Simulation summary

With r²SCAN, we obtain for monoclinic ordered In0.75Ga0.25P0.5As0.5 (space group No. 8) (+1% axial strain along [010] at fixed cross-section) a strain energy of 0.899 meV/atom and a uniaxial stress (tension positive) of 1.169 GPa. Calculations on ZrVC2 (space group R-3m) (-2.4% uniaxial strain along [11-20]) with GGA-PBE yield a V/N of 10.8 Å3/atom. Calculations on trigonal HfTlCsF6 (space group No. 156) with WC yield a V/N of 17.5 Å3/atom. With MACE-MPA-0 (machine-learned potential), we obtain for Mg2ZnO3 (space group P3m1) (P3m1 order with 17% unlike pairs) an energy relative to the P3m1 ordering with 33% unlike pairs of 2.593 meV/atom. With SCAN, we obtain for tetragonal ScNaO2 (space group No. 141) (at 4.5 gigapascals) a calculated bandgap energy of 4.09 eV. With PBE0@PBE, we obtain for monoclinic Pb3SnSe2Te2 (space group No. 6) (remark: doubtful: the step to a band edge, which was taken from another method's bands, may not hold here) a calculated smallest valence-to-conduction band gap at the same k-point of 1.277 eV. Calculations on rhombohedral Sn6Cu5Co (space group No. 148) (ε_biax = -3% in the (0001) plane) with RPBE yield a calculated bandgap energy of 0.00 eV. With GGA-PBEsol, we obtain for orthorhombic NiPtCoRu (space group No. 25) a V/N of 12.3 Å3/atom. Calculations on AlN with GW (G₀W₀@PBE) yield a calculated bandgap energy of 5.65 eV. As measured, it has a band gap of 6.2 eV (2H, direct). Calculations on triclinic MoKS2 (space group No. 2) with SevenNet-l3i5 (machine-learned potential) (remark: doubtful) yield a minimum optical phonon frequency ω_min at the Γ point (imaginary modes negative) of 51.26 cm^-1. Calculations on tetragonal GaTlSb2 (space group No. 115) with SevenNet-l3i5 (machine-learned potential) yield a V/N of 34.4 Å3/atom. With revPBE, we obtain for trigonal VTaC2 (space group No. 156) a calculated bandgap energy of 0.00 eV. With GFN1-xTB (tight binding), we obtain for PbRu3O8 (space group Cmmm) a bulk modulus B0 of 84 GPa. Calculations on tetragonal HfAl2BaO6 (space group No. 123) (lattice parameters set to BaFe2HfO6 values) with GGA-PBE yield a calculated smallest valence-to-conduction band gap at the same k-point of 2.488 eV. With r²SCAN, we obtain for orthorhombic Ru2AsTe (space group No. 25) a calculated bandgap energy of 0.00 eV. With PET-OMAD-S (machine-learned potential), we obtain for tetragonal PdHfGe (space group No. 129) (remark: without LO-TO splitting) a highest-frequency Γ mode without LO–TO splitting of 231 cm^-1.